First-principles data

We ran r2SCAN on the (201) surface of La2MgPd2 (space group P4/mbm) and found that its surface energy is 0.9 J m-2. When the (100) surface of Tc5Si3 (space group I4/mcm) is calculated with PBEsol, the surface energy is 2.5 J m-2. When the (0001) surface of Ta2Mo5 (space group R-3m) is calculated with r2SCAN, the surface energy is 3.1 J m-2. We ran r2SCAN on a (101) slab of CuCd2AlS4 (space group I-42m) (remark: may be polar) and found that its surface energy is 0.7 J m-2. We ran r²SCAN+rVV10 on a (20-21) slab of Sc2TaB6 (space group P6/mmm) and found that its surface energy is 3.5 J m-2. When a (211) slab of Ca5Pt3 (space group I4/mcm) is calculated with r²SCAN+rVV10, the surface energy is 0.8 J m-2. We ran r2SCAN on a (011) slab of B4PF9 (space group Pnma) and found that its surface energy is 0.1 J m-2. When a (201) slab of CaRh2O4 (space group Pnma) is calculated with r²SCAN+rVV10, the surface energy is 2.1 J m-2. We ran r2SCAN on a (111) slab of W5Pt3 (space group Cmmm) and found that its surface energy is 3.1 J m-2. We ran r2SCAN on a (111) slab of Sc4Rh7Ge6 (space group Im-3m) and found that its surface energy is 1.7 J m-2. We ran r²SCAN+rVV10 on the (111) surface of ScGa (space group Cmcm) and found that its surface energy is 1.4 J m-2. When a (001) slab of Zr2CN (space group P4/mmm) is calculated with r2SCAN, the surface energy is 1.6 J m-2. We ran r2SCAN on the (311) surface of rock-salt CrN (space group Fm-3m) and found that its surface energy is 2.8 J m-2. We ran r2SCAN on a (110) slab of B2 FeCo (space group Pm-3m) and found that its surface energy is 2.7 J m-2. We ran r2SCAN on a (001) slab of Ca2AuZn5 (space group Cmcm) and found that its surface energy is 0.9 J m-2. We ran r2SCAN on a (001) slab of LaRhS3 (space group Pnma) and found that its surface energy is 0.9 J m-2. We ran PBEsol on a (104) slab of TiAg3 (space group P4/nmm) and found that its surface energy is 1.4 J m-2. We ran r2SCAN on a (10-14) slab of Ti2Co3Sn (space group P-3m1) and found that its surface energy is 2.1 J m-2. We ran r2SCAN on a (310) slab of A15 Nb3Pt (space group Pm-3n) and found that its surface energy is 2.6 J m-2. We ran r²SCAN+rVV10 on a (001) slab of PbBiSe2F (space group P4/nmm) and found that its surface energy is 0.3 J m-2. When the (211) surface of HfZr2Ge2 (space group P4/mbm) is calculated with r²SCAN+rVV10, the surface energy is 2.1 J m-2. When a (0001) slab of La2C (space group R-3m) is calculated with r2SCAN, the surface energy is 0.5 J m-2. We ran r²SCAN+rVV10 on the (3-2-12) surface of Ir3Se8 (space group R-3) and found that its surface energy is 1.0 J m-2. We ran r2SCAN on a (110) slab of Zr3Al3N (space group Fd-3m) and found that its surface energy is 1.8 J m-2. We ran r2SCAN on a (110) slab of SrAlTaO5 (space group C2/c) and found that its surface energy is 1.2 J m-2. We ran r²SCAN+rVV10 on a (10-12) slab of TiBe2 (space group P6/mmm) and found that its surface energy is 2.6 J m-2. When a (112) slab of Ti3Tc (space group Immm) is calculated with r2SCAN, the surface energy is 2.3 J m-2. We ran r2SCAN on a (01-12) slab of Ca4FeO6 (space group R-3c) and found that its surface energy is 0.9 J m-2. We ran r2SCAN on the (21-31) surface of TaMnGe (space group P-62m) and found that its surface energy is 2.1 J m-2. When the (11-23) surface of Sr2Mg17 (space group R-3m) is calculated with r²SCAN+rVV10, the surface energy is 0.8 J m-2. When a (10-10) slab of Hf4AlC3 (space group P63/mmc) is calculated with r2SCAN, the surface energy is 2.1 J m-2. We ran r2SCAN on a (112) slab of ZrPtGe2 (space group P4/nmm) and found that its surface energy is 1.3 J m-2.